We ran PBEsol, for the best-conducting or the mean polarisation on CaPd3P (Pm-3m) (wavelength: 800, thickness: 10) (remark: above a zero of ε1 at 1.53 eV that is too damped to count) and found that its first plasmon energy E_p (best-conducting or mean polarisation) is 11.32 eV.